Calculated properties

When the aqueous Zr(OH)F$_2$-OZr(OH)$_3$ + HF + H$_3$O⁺ reaction (Zr–O cleavage, ZrO$_2$ cluster model) (reactants plus 3 explicit H2O, preformed etchant complex conc. 1 M, incoming group attaches to the metal first) is calculated with r2SCAN-D4/SMD//B3LYP-D4 (remark: this method missed its lab check; includes the metal's uptake of water; the metal may hold too few waters; forms with a further bridge, which can be much lower, were left out), the relative Gibbs energy of the pre-reactive complex (25 °C, separated reactants as zero) is -130.0 kJ/mol, the ΔG of TS1 for Zr-F bond formation at 25 °C with respect to the separate reactants is -104.2 kJ/mol, the ΔG(INT1) at 25 °C relative to separated reactants (scissile bond intact, incoming non-water ligand coordinated to the metal) is -164.7 kJ/mol, the free energy of the second transition state (2 hydrogen transfers) with respect to the isolated reactants at 25 °C is -126.2 kJ/mol, the Gibbs free energy of the second intermediate (bond intact, new non-water ligand on the metal) relative to the separated reactants at 25 °C is -169.3 kJ/mol and the free energy of the third transition state (Zr-O bond breaking) with respect to the isolated reactants at 25 °C is -116.5 kJ/mol. We ran r2SCAN-D4/SMD//B3LYP-D4 on the aqueous cleavage of the Si-Si bond of Si(NH2)3-SiH3 (a cluster model of silicon-rich nitride) by water (neat H₂O, associative path, 3 added explicit H₂O) (remark: this method missed its lab check) and found that its relative Gibbs energy of the pre-reactive complex (25 °C, separated reactants as zero) is 5.5 kJ/mol, its G$_{rel}$ of the Si–O bond-forming, H-transfer transition state TS1 (25 °C, zero at separated reactants) is 63.9 kJ/mol, its free energy of intermediate 1 (adduct) at 25 °C with respect to the separated reactants is -14.9 kJ/mol, its relative Gibbs energy of TS2 (Si-Si cleavage, 25 °C, separated reactants = 0) is 38.2 kJ/mol, its free energy of intermediate 2, with the bond cleaved and a new group on the centre, relative to the isolated reactants at 25 °C is 10.4 kJ/mol and its relative Gibbs energy of the third transition state (hydrogen transfer, 25 °C, separated reactants = 0) is 12.8 kJ/mol. We ran LC-ωPBE-D3(BJ)/SMD//B3LYP-D4 on the aqueous cleavage of the Si-O bond of Si(OH)2F-OSi(OH)3 (a cluster model of SiO2) by water (no further explicit waters, etchant at 1 mol/L, associative path) (remark: this method missed its lab check) and found that its relative Gibbs energy of the pre-reactive complex (25 °C, separated reactants as zero) is 5.6 kJ/mol, its ΔG of TS1 for Si-O bond formation at 25 °C with respect to the separate reactants is 46.1 kJ/mol, its G(adduct intermediate) − G(separated reactants) at 25 °C is 40.7 kJ/mol, its Gibbs free energy of TS2 (Si–O bond cleavage with H transfer) relative to the separated reactants at 25 °C is 132.0 kJ/mol and its Gibbs energy ΔG of the post-reactive complex relative to the reactants at infinite separation (25 °C) is 32.8 kJ/mol. When the cleavage by OH⁻ with N(CH$_3$)$_4$⁺ of the Si–N bond of Si(OSiH$_3$)(NH$_2$)$_2$–NHSiH$_3$, a silicon oxynitride cluster, in aqueous medium (associative reaction path, 1 M etchant as a preformed complex, 3 added explicit waters) is calculated with ωB97M-V/C-PCM//B3LYP-D4 (remark: this method missed its lab check), the relative Gibbs energy of the pre-reactive complex (25 °C, separated reactants as zero) is 35.7 kJ/mol, the ΔG of TS1 for Si-O bond formation at 25 °C with respect to the separate reactants is 50.1 kJ/mol, the free energy of intermediate 1 (adduct) at 25 °C with respect to the separated reactants is 5.5 kJ/mol, the ΔG‡(TS2, H transfer) measured from the separated reactants at 25 °C is 47.6 kJ/mol, the Gibbs energy ΔG of the 2nd intermediate (addition complex) relative to the infinitely separated reactants at 25 °C is 49.2 kJ/mol and the free energy of the third transition state (Si-N bond breaking) with respect to the isolated reactants at 25 °C is 56.6 kJ/mol. We ran PBE0-D3(BJ)/SMD//B3LYP-D4 on Ge–Ge bond scission by OH⁻ in water for the germanium model cluster Ge(OH)$_2$F–GeH$_3$ (explicit solvation by 3 further H2O, 1 mol dm⁻³ etchant, by an associative mechanism) (remark: this method missed its lab check) and found that its relative Gibbs energy of the pre-reactive complex (25 °C, separated reactants as zero) is -4.0 kJ/mol, its ΔG‡(TS1) relative to separated reactants (Ge–O formation + 2 H transfers, 25 °C) is 19.9 kJ/mol, its free energy of intermediate 1 (adduct) at 25 °C with respect to the separated reactants is -11.6 kJ/mol, its relative Gibbs energy of TS2 (Ge-Ge cleavage, 25 °C, separated reactants = 0) is 72.8 kJ/mol, its free energy of intermediate 2, with the bond cleaved and a new group on the centre, relative to the isolated reactants at 25 °C is 64.5 kJ/mol and its ΔG(TS3, Ge–O formation) vs. separated reactants at 25 °C is 71.3 kJ/mol. When the aqueous cleavage of the Si-C bond of Si(OH)3-CH3 (a cluster model of a low-k organosilicate) by HF (2 further explicit waters, etchant at 1 mol/L, associative path) is calculated with r2SCAN-D4/SMD//B3LYP-D4 (remark: this method missed its lab check), the relative Gibbs energy of the pre-reactive complex (25 °C, separated reactants as zero) is 15.5 kJ/mol, the ΔG‡(TS1) relative to separated reactants (Si–F formation + 2 H transfers, 25 °C) is 63.9 kJ/mol, the G(adduct intermediate) − G(separated reactants) at 25 °C is 57.9 kJ/mol, the ΔG(isolated reactants → transition state 2) for Si–C cleavage accompanied by H transfer at 25 °C is 149.8 kJ/mol and the Gibbs energy ΔG of the post-reactive complex relative to the reactants at infinite separation (25 °C) is -100.1 kJ/mol. When the reaction of the HF$_2$⁻ ion with Ge(GeH$_3$)(SiH$_3$)$_2$-H (a cluster model of SiGe) in water that breaks the Ge-H bond (3 additional explicit water molecules, 1 M etchant, direct pathway without adduct formation) is calculated with ωB97M-V/C-PCM//B3LYP-D4 (remark: this method missed its lab check), the relative Gibbs energy of the pre-reactive complex (25 °C, separated reactants as zero) is 41.8 kJ/mol, the free energy barrier measured from the isolated reactants at 25 °C for forming Ge–F and breaking Ge–H with H transfer is 142.3 kJ/mol and the Gibbs energy ΔG of the post-reactive complex relative to the reactants at infinite separation (25 °C) is 31.1 kJ/mol. When the aqueous HfF$_3$-OHf(OH)$_3$ + HF + H$_3$O⁺ reaction (Hf–O cleavage, HfO$_2$ cluster model) (reactants plus 3 explicit H2O, preformed etchant complex conc. 1 M, incoming group attaches to the metal first) is calculated with PBE0-D3(BJ)/SMD//B3LYP-D4 (remark: this method missed its lab check; a structure keeps a stray imaginary mode; includes the metal's uptake of water; the metal may hold too few waters; forms with a further bridge, which can be much lower, were left out), the relative Gibbs energy of the pre-reactive complex (25 °C, separated reactants as zero) is -128.6 kJ/mol. We ran PBE0-D3(BJ)/SMD//B3LYP-D4 on the OH⁻-driven Si-O bond-breaking step of Si(CH$_3$)$_2$-O within the low-k organosilicate model ring Si(CH$_3$)$_2$O(SiH$_2$O), in water (3 additional explicit water molecules, 1 M etchant, direct pathway without adduct formation) (remark: this method missed its lab check) and found that its relative Gibbs energy of the pre-reactive complex (25 °C, separated reactants as zero) is 33.4 kJ/mol, its Gibbs energy of the transition state relative to the separated reactants (Si-O forming, Si-O breaking and H transfer, 25 °C) is 40.1 kJ/mol and its Gibbs energy ΔG of the post-reactive complex relative to the reactants at infinite separation (25 °C) is -98.0 kJ/mol. We ran ωB97M-V/SMD//B3LYP-D4 on aqueous OH⁻ attack on the Si-H bond of the silicon native oxide model cluster Si(OSiH$_3$)$_2$(SiH$_3$)-H in the presence of N(CH$_3$)$_4$⁺ (associative reaction path, 1 M etchant as a preformed complex, 3 added explicit waters) (remark: this method missed its lab check) and found that its relative Gibbs energy of the pre-reactive complex (25 °C, separated reactants as zero) is 23.1 kJ/mol, its G$_{rel}$ of the Si–O bond-forming, H-transfer transition state TS1 (25 °C, zero at separated reactants) is 32.3 kJ/mol, its free energy of intermediate 1 (adduct) at 25 °C with respect to the separated reactants is -13.9 kJ/mol, its ΔG‡(TS2) with respect to the separated reactants for Si–H bond scission at 25 °C is 14.4 kJ/mol, its free energy of intermediate 2, with the bond cleaved and a new group on the centre, relative to the isolated reactants at 25 °C is 3.5 kJ/mol and its Gibbs energy ΔG of the post-reactive complex relative to the reactants at infinite separation (25 °C) is -111.8 kJ/mol. We ran ωB97M-V/SMD//B3LYP-D4 on Ge–Ge bond scission by OH⁻ in water for the germanium model cluster Ge(GeH$_3$)(OH)$_2$–GeH$_3$ (explicit solvation by 4 further H2O, 1 mol dm⁻³ etchant, by an associative mechanism) (remark: this method missed its lab check) and found that its relative Gibbs energy of the pre-reactive complex (25 °C, separated reactants as zero) is 5.5 kJ/mol, its G$_{rel}$ of the Ge–O bond-forming, H-transfer transition state TS1 (25 °C, zero at separated reactants) is 30.2 kJ/mol, its free energy of intermediate 1 (adduct) at 25 °C with respect to the separated reactants is 25.5 kJ/mol, its relative Gibbs energy of TS2 (Ge-Ge cleavage, 25 °C, separated reactants = 0) is 54.3 kJ/mol, its free energy of intermediate 2, with the bond cleaved and a new group on the centre, relative to the isolated reactants at 25 °C is 44.1 kJ/mol and its relative Gibbs energy of the third transition state (hydrogen transfer, 25 °C, separated reactants = 0) is 68.2 kJ/mol. We ran PBE0-D3(BJ)/SMD//B3LYP-D4 on the reaction of Si(NHSiH$_3$)(OH)$_2$-NHSiH$_3$ (cluster model of silicon nitride) with HO$_2$⁻ in water that cleaves the Si-N bond of the cluster while leaving the O-O bond of HO$_2$⁻ intact (explicit solvation by 3 further H2O, 1 mol dm⁻³ etchant, by an associative mechanism) (remark: this method missed its lab check) and found that its relative Gibbs energy of the pre-reactive complex (25 °C, separated reactants as zero) is -13.1 kJ/mol, its ΔG of TS1 for Si-O bond formation at 25 °C with respect to the separate reactants is 34.0 kJ/mol, its free energy of intermediate 1 (adduct) at 25 °C with respect to the separated reactants is 17.5 kJ/mol, its ΔG‡(TS2, H transfer) measured from the separated reactants at 25 °C is 48.1 kJ/mol, its Gibbs energy ΔG of the 2nd intermediate (addition complex) relative to the infinitely separated reactants at 25 °C is 30.0 kJ/mol and its free energy of the third transition state (Si-N bond breaking) with respect to the isolated reactants at 25 °C is 33.2 kJ/mol. We ran PBE0-D3(BJ)/SMD//B3LYP-D4 on Si–Si bond scission by NH$_2$O⁻ in water for the silicon model cluster SiH(SiH$_3$)F–SiH$_3$ (explicit solvation by 3 further H2O, 1 mol dm⁻³ etchant, by an associative mechanism) (remark: this method missed its lab check) and found that its relative Gibbs energy of the pre-reactive complex (25 °C, separated reactants as zero) is 23.4 kJ/mol, its free energy of intermediate 1 (adduct) at 25 °C with respect to the separated reactants is -33.7 kJ/mol, its free energy of intermediate 2, with the bond cleaved and a new group on the centre, relative to the isolated reactants at 25 °C is 15.1 kJ/mol, its ΔG(TS3, Si–O formation) vs. separated reactants at 25 °C is 27.3 kJ/mol, its Gibbs energy at 25 °C of the third reaction intermediate (bond broken, new group bonded to the center) minus that of the separated reactants is 23.6 kJ/mol and its Gibbs energy ΔG of the post-reactive complex relative to the reactants at infinite separation (25 °C) is -108.7 kJ/mol. We ran LC-ωPBE-D3(BJ)/SMD//B3LYP-D4 on the cleavage of the Si–Si bond in the Si cluster model SiH(SiH$_3$)$_2$-SiH$_3$ by HF in water (etchant 1 mol dm⁻³, 1 additional explicit solvent water, associative mechanism) (remark: this method missed its lab check) and found that its relative Gibbs energy of the pre-reactive complex (25 °C, separated reactants as zero) is 25.4 kJ/mol, its G$_{rel}$ of the Si–F bond-forming, H-transfer transition state TS1 (25 °C, zero at separated reactants) is 166.7 kJ/mol, its G(adduct intermediate) − G(separated reactants) at 25 °C is 159.1 kJ/mol, its G$_{rel}$(TS2) for Si-Si scission and H transfer (T = 25 °C, isolated reactants = 0) is 176.0 kJ/mol and its Gibbs energy ΔG of the post-reactive complex relative to the reactants at infinite separation (25 °C) is -29.9 kJ/mol. We ran DLPNO-CCSD(T)/CBS//B3LYP-D4 plus ωB97M-V/SMD solvation on the aqueous reaction of HF with Hf(OH)$_3$-NH$_2$ (a model cluster for the oxidised surface of hafnium nitride) that breaks the Hf–N bond (plus 3 explicit H2O, etchant conc. 1 M, route beginning with attachment of the incoming group to the metal) (remark: this method missed its lab check; includes the metal's uptake of water; the metal may hold too few waters) and found that its relative Gibbs energy of the pre-reactive complex (25 °C, separated reactants as zero) is -120.8 kJ/mol, its ΔG of TS1 for Hf-F bond formation at 25 °C with respect to the separate reactants is -77.9 kJ/mol, its relative Gibbs energy ΔG of the intermediate (bond uncleaved, incoming non-water group bound to the metal, 25 °C, separated reactants as zero) is -164.9 kJ/mol, its ΔG‡(TS2) with respect to the separated reactants for Hf–N bond scission at 25 °C is -110.4 kJ/mol and its Gibbs energy ΔG of the post-reactive complex relative to the reactants at infinite separation (25 °C) is -153.8 kJ/mol. We ran LC-ωPBE-D3(BJ)/SMD//B3LYP-D4 on aqueous-phase scission of the silicon–oxygen bond in Si(OH)$_2$F-OSi(OH)$_3$ (a molecular model for SiO$_2$) by the HF$_2$⁻ ion (etchant 1 mol dm⁻³, 1 additional explicit solvent water, associative mechanism) (remark: this method missed its lab check; with so few waters the separated reactants lie too high, so the etchant seems too reactive) and found that its relative Gibbs energy of the pre-reactive complex (25 °C, separated reactants as zero) is -2.4 kJ/mol, its ΔG of TS1 for Si-F bond formation at 25 °C with respect to the separate reactants is 23.7 kJ/mol, its G(adduct intermediate) − G(separated reactants) at 25 °C is 5.7 kJ/mol, its Gibbs free energy of TS2 (Si–O bond cleavage with H transfer) relative to the separated reactants at 25 °C is 38.3 kJ/mol and its Gibbs energy ΔG of the post-reactive complex relative to the reactants at infinite separation (25 °C) is -9.3 kJ/mol. We ran PBE0-D3(BJ)/SMD//B3LYP-D4 on the aqueous cleavage of the Si-Sb bond of SiH2(OH)-SbH2 (a cluster model of antimony-doped silicon) by acid hydrolysis with H3O⁺ (explicit solvation by 3 further H2O, 1 mol dm⁻³ etchant, by an associative mechanism) (remark: this method missed its lab check; probably too high, as the hydronium must stay beside the bond) and found that its relative Gibbs energy of the pre-reactive complex (25 °C, separated reactants as zero) is 25.8 kJ/mol, its Gibbs free energy of TS1 relative to the separated reactants (2 H transfers) at 25 °C is 100.4 kJ/mol, its Gibbs free energy change from the isolated reactants to the first intermediate, in which the bond remains intact, at 25 °C is 86.1 kJ/mol, its Gibbs energy ΔG of the 2nd intermediate (addition complex) relative to the infinitely separated reactants at 25 °C is 96.0 kJ/mol, its ΔG(TS3, Si–Sb cleavage + H transfer) vs. separated reactants at 25 °C is 98.9 kJ/mol and its Gibbs energy ΔG of the post-reactive complex relative to the reactants at infinite separation (25 °C) is -26.4 kJ/mol. We ran LC-ωPBE-D3(BJ)/SMD//B3LYP-D4 on aqueous acid attack by H$_3$O⁺ on cluster-modeled Sc$_2$O$_3$ (Sc(OH)F(H$_2$O)-OSc(OH)$_2$(H$_2$O)) with hydrolytic Sc-O bond rupture (explicit solvation by 3 extra waters, 1 molar etchant, hydrolytic mechanism) (remark: this method missed its lab check; includes the metal's uptake of water; the metal may hold too few waters; forms with a further bridge, which can be much lower, were left out) and found that its relative Gibbs energy of the pre-reactive complex (25 °C, separated reactants as zero) is -117.8 kJ/mol, its free energy change from the separate reactants to the Sc-O bond-breaking transition state at 25 °C is -74.5 kJ/mol and its Gibbs energy ΔG of the post-reactive complex relative to the reactants at infinite separation (25 °C) is -85.7 kJ/mol. When the aqueous cleavage of the Si-O bond of Si(CH=CH2)(CH3)2-OSiH3 (a cluster model of a silylated oxide or low-k film) by HF2⁻ (explicit solvation by 3 further H2O, 1 mol dm⁻³ etchant, by an associative mechanism) is calculated with ωB97M-V/C-PCM//B3LYP-D4 (remark: this method missed its lab check), the relative Gibbs energy of the pre-reactive complex (25 °C, separated reactants as zero) is 35.2 kJ/mol, the ΔG‡(TS1) relative to separated reactants (Si–F formation + 2 H transfers, 25 °C) is 83.0 kJ/mol, the G(adduct intermediate) − G(separated reactants) at 25 °C is 75.4 kJ/mol, the Gibbs free energy of TS2 (Si–O bond cleavage with H transfer) relative to the separated reactants at 25 °C is 78.2 kJ/mol and the Gibbs energy ΔG of the post-reactive complex relative to the reactants at infinite separation (25 °C) is 39.2 kJ/mol. We ran ωB97M-V/SMD//B3LYP-D4 on B–N bond rupture of B(NH$_2$)$_2$–NHB(NH$_2$)$_2$, a boron nitride cluster model, by water-solvated HF (explicit solvation by 3 further H2O, 1 mol dm⁻³ etchant, by an associative mechanism) (remark: this method missed its lab check) and found that its relative Gibbs energy of the pre-reactive complex (25 °C, separated reactants as zero) is 7.9 kJ/mol, its ΔG of TS1 for B-F bond formation at 25 °C with respect to the separate reactants is 35.2 kJ/mol, its free energy of intermediate 1 (adduct) at 25 °C with respect to the separated reactants is -11.4 kJ/mol, its Gibbs energy ΔG of the 2nd intermediate (addition complex) relative to the infinitely separated reactants at 25 °C is 29.7 kJ/mol, its ΔG(INT3, adduct) vs. separated reactants at 25 °C is 10.3 kJ/mol and its ΔG(TS4) vs. separated reactants (B–N cleavage, 25 °C) is 27.4 kJ/mol. We ran ωB97M-V/C-PCM//B3LYP-D4 on aqueous acid attack by H$_3$O⁺ on cluster-modeled ZrO$_2$ (Zr(OH)$_3$-OZr(OH)$_3$) with hydrolytic Zr-O bond rupture (explicit solvation by 2 extra waters, 1 molar etchant, hydrolytic mechanism) (remark: this method missed its lab check; includes the metal's uptake of water; the metal may hold too few waters; forms with a further bridge, which can be much lower, were left out) and found that its relative Gibbs energy of the pre-reactive complex (25 °C, separated reactants as zero) is -132.7 kJ/mol, its free energy change from the separate reactants to the Zr-O bond-breaking transition state at 25 °C is -72.8 kJ/mol and its Gibbs energy ΔG of the post-reactive complex relative to the reactants at infinite separation (25 °C) is -79.5 kJ/mol. We ran LC-ωPBE-D3(BJ)/SMD//B3LYP-D4 on the aqueous oxidation of the Ge-Ge bond of GeH2(GeH3)-GeH3 (a cluster model of germanium) by HO2⁻ (1 further explicit water, etchant at 1 mol/L, one-step oxidation) (remark: this method missed its lab check; with so few waters the separated reactants lie too high, so the etchant seems too reactive) and found that its relative Gibbs energy of the pre-reactive complex (25 °C, separated reactants as zero) is 27.6 kJ/mol, its free-energy barrier relative to infinitely separated reactants, 2 Ge-O bonds form, Ge-Ge breaks, O-O breaks, 25 °C is 140.8 kJ/mol and its Gibbs energy ΔG of the post-reactive complex relative to the reactants at infinite separation (25 °C) is -316.3 kJ/mol. When the aqueous cleavage of the Si-Si bond of Si(SiH3)3-SiH3 (a cluster model of silicon) by HF with H3O⁺ (3 further explicit waters, etchant at 1 mol/L, its parts already together, direct path with no adduct) is calculated with ωB97M-V/SMD//B3LYP-D4 (remark: this method missed its lab check), the relative Gibbs energy of the pre-reactive complex (25 °C, separated reactants as zero) is 32.4 kJ/mol, the transition-state free energy relative to infinitely separated reactants at 25 °C (Si–F bond forms as Si–Si bond breaks, with 3 H transfers) is 170.5 kJ/mol and the Gibbs energy ΔG of the post-reactive complex relative to the reactants at infinite separation (25 °C) is -30.3 kJ/mol. We ran ωB97M-V/SMD//B3LYP-D4 on aqueous-phase scission of the aluminum–nitrogen bond in Al(OH)$_2$(H$_2$O)-NH$_2$ (a molecular model for AlN) by the OH⁻ ion (explicit solvation by 3 extra waters, 1 molar etchant, hydrolytic mechanism) (remark: this method missed its lab check; includes the metal's uptake of water; the metal may hold too few waters) and found that its relative Gibbs energy of the pre-reactive complex (25 °C, separated reactants as zero) is -17.3 kJ/mol, its free energy change from the separate reactants to the Al-N bond-breaking transition state at 25 °C is -13.3 kJ/mol and its Gibbs energy ΔG of the post-reactive complex relative to the reactants at infinite separation (25 °C) is -28.6 kJ/mol. When the hydrolysis of the Ge-H bond of GeH(SiH$_3$)$_2$-H (a cluster model of SiGe) by water assisted by NH$_3$ in aqueous solution (3 additional explicit water molecules, 1 M etchant, direct pathway without adduct formation) is calculated with r2SCAN-D4/SMD//B3LYP-D4 (remark: this method missed its lab check), the relative Gibbs energy of the pre-reactive complex (25 °C, separated reactants as zero) is 28.3 kJ/mol, the free energy barrier measured from the isolated reactants at 25 °C for forming Ge–O and breaking Ge–H with H transfer is 127.0 kJ/mol and the Gibbs energy ΔG of the post-reactive complex relative to the reactants at infinite separation (25 °C) is 27.4 kJ/mol. When the aqueous-phase attack of the HF$_2$⁻ ion that cleaves the Si–N bond of SiF$_3$-N(SiH$_3$)$_2$ (a cluster representing silicon nitride) (explicit solvation by 2 further H2O, 1 mol dm⁻³ etchant, by an associative mechanism) is calculated with ωB97M-V/SMD//B3LYP-D4 (remark: this method missed its lab check), the relative Gibbs energy of the pre-reactive complex (25 °C, separated reactants as zero) is 19.0 kJ/mol, the G$_{rel}$ of the Si–F bond-forming, H-transfer transition state TS1 (25 °C, zero at separated reactants) is 20.5 kJ/mol, the free energy of intermediate 1 (adduct) at 25 °C with respect to the separated reactants is -23.5 kJ/mol, the Gibbs free energy ΔG at 25 °C of the second transition state, in which the Si–F bond forms and hydrogen is transferred, referenced to infinitely separated reactants is 0.6 kJ/mol, the Gibbs energy ΔG of the 2nd intermediate (addition complex) relative to the infinitely separated reactants at 25 °C is -3.4 kJ/mol and the ΔG‡ of TS3 (step with 2 H transfers) with respect to the separated reactants at 25 °C is 13.8 kJ/mol. When the H$_3$PO$_4$-promoted aqueous-phase hydrolysis of the Si-N linkage in the SiF$_3$-NHCH$_3$ cluster representing SiCN (explicit solvation by 3 further H2O, 1 mol dm⁻³ etchant, by an associative mechanism) is calculated with PBE0-D3(BJ)/SMD//B3LYP-D4 (remark: this method missed its lab check), the relative Gibbs energy of the pre-reactive complex (25 °C, separated reactants as zero) is 24.5 kJ/mol, the free energy of intermediate 1 (adduct) at 25 °C with respect to the separated reactants is 4.0 kJ/mol, the free energy of the second transition state (2 hydrogen transfers) with respect to the isolated reactants at 25 °C is 14.7 kJ/mol, the Gibbs energy ΔG of the 2nd intermediate (addition complex) relative to the infinitely separated reactants at 25 °C is -49.2 kJ/mol, the ΔG(TS3, Si–O formation) vs. separated reactants at 25 °C is -23.0 kJ/mol and the ΔG(INT3, adduct) vs. separated reactants at 25 °C is -57.0 kJ/mol. We ran r2SCAN-D4/SMD//B3LYP-D4 on the two-HF aqueous cleavage of the Si-O bond in the SiO_xN_y model cluster Si(NH$_2$)(OH)$_2$-OSiH$_3$ (associative reaction path, 1 M etchant as a preformed complex, 3 added explicit waters) (remark: this method missed its lab check) and found that its relative Gibbs energy of the pre-reactive complex (25 °C, separated reactants as zero) is -16.8 kJ/mol, its ΔG‡(TS1) relative to separated reactants (Si–F formation + 2 H transfers, 25 °C) is 0.1 kJ/mol, its free energy of intermediate 1 (adduct) at 25 °C with respect to the separated reactants is -48.6 kJ/mol, its ΔG(TS2) vs. separated reactants (Si–F formation, 3 H transfers, 25 °C) is -6.9 kJ/mol, its Gibbs energy ΔG of the 2nd intermediate (addition complex) relative to the infinitely separated reactants at 25 °C is -48.0 kJ/mol and its ΔG‡ of TS3 (step with 3 H transfers) with respect to the separated reactants at 25 °C is -31.8 kJ/mol. We ran LC-ωPBE-D3(BJ)/SMD//B3LYP-D4 on the aqueous cleavage of the Si-Si bond of Si(OH)$_2$-Si on an edge of a ten-atom silicon cage capped with H, as on a (100) face (a cluster model of silicon), by HF$_2$⁻ with NH$_4$⁺ (associative reaction path, 1 M etchant as a preformed complex, 3 added explicit waters) (remark: this method missed its lab check) and found that its relative Gibbs energy of the pre-reactive complex (25 °C, separated reactants as zero) is 10.3 kJ/mol, its ΔG of TS1 for Si-F bond formation at 25 °C with respect to the separate reactants is 50.7 kJ/mol, its free energy of intermediate 1 (adduct) at 25 °C with respect to the separated reactants is 46.1 kJ/mol, its relative Gibbs energy of TS2 (Si-Si cleavage, 25 °C, separated reactants = 0) is 60.3 kJ/mol, its free energy of intermediate 2, with the bond cleaved and a new group on the centre, relative to the isolated reactants at 25 °C is 49.7 kJ/mol and its ΔG‡ of TS3 (step with 3 H transfers) with respect to the separated reactants at 25 °C is 54.8 kJ/mol. We ran ωB97M-V/C-PCM//B3LYP-D4 on silicon-germanium bond oxidation by an aqueous etchant of H$_2$O$_2$ plus HF in the SiH$_2$(OH)-GeH$_3$ cluster used to model SiGe (+3 explicit H2O, [preassociated etchant] = 1 M, stepwise oxidation) (remark: this method missed its lab check) and found that its relative Gibbs energy of the pre-reactive complex (25 °C, separated reactants as zero) is 22.4 kJ/mol, its ΔG‡(TS1) relative to separated reactants (Si–O formation + 5 H transfers, 25 °C) is 67.7 kJ/mol, its G(adduct intermediate) − G(separated reactants) at 25 °C is 34.3 kJ/mol, its ΔG$_{rel}$(TS2) vs. separated reactants, Ge-O making, Si-Ge and O-O breaking, 3 H transfers, 25 °C is 90.7 kJ/mol and its Gibbs energy ΔG of the post-reactive complex relative to the reactants at infinite separation (25 °C) is -446.9 kJ/mol. We ran ωB97M-V/C-PCM//B3LYP-D4 on the aqueous cleavage of the Ga-O bond of Ga(OH)2(H2O)-OGa(OH)2(H2O) (a cluster model of Ga2O3) by H2SO4 (3 further explicit waters, etchant at 1 mol/L, its parts already together, a path on which the metal first binds the new group) (remark: this method missed its lab check; includes the metal's uptake of water; the metal may hold too few waters; forms with a further bridge, which can be much lower, were left out) and found that its relative Gibbs energy of the pre-reactive complex (25 °C, separated reactants as zero) is -65.4 kJ/mol, its ΔG of TS1 for Ga-O bond formation at 25 °C with respect to the separate reactants is -50.5 kJ/mol, its relative Gibbs energy ΔG of the intermediate (bond uncleaved, incoming non-water group bound to the metal, 25 °C, separated reactants as zero) is -103.1 kJ/mol, its Gibbs free energy of TS2 (Ga–O bond cleavage with H transfer) relative to the separated reactants at 25 °C is -40.7 kJ/mol and its Gibbs energy ΔG of the post-reactive complex relative to the reactants at infinite separation (25 °C) is -77.4 kJ/mol. We ran ωB97M-V/C-PCM//B3LYP-D4 on the aqueous cleavage of the Si-Sb bond of Si(OH)3-SbH2 (a cluster model of antimony-doped silicon) by HF (3 further explicit waters, etchant at 1 mol/L, associative path) (remark: this method missed its lab check) and found that its relative Gibbs energy of the pre-reactive complex (25 °C, separated reactants as zero) is 21.4 kJ/mol, its ΔG‡(TS1) relative to separated reactants (Si–F formation + 2 H transfers, 25 °C) is 65.6 kJ/mol, its free energy of intermediate 1 (adduct) at 25 °C with respect to the separated reactants is 38.8 kJ/mol, its ΔG‡(TS2) with respect to the separated reactants for Si–Sb bond scission at 25 °C is 50.8 kJ/mol, its free energy of intermediate 2, with the bond cleaved and a new group on the centre, relative to the isolated reactants at 25 °C is 13.4 kJ/mol and its relative Gibbs energy of the third transition state (hydrogen transfer, 25 °C, separated reactants = 0) is 13.7 kJ/mol.